{"compound": "B7N2P3As2", "space_group": "R3m", "method": "HLE16", "conduction-band effective mass [m0]": 0.34}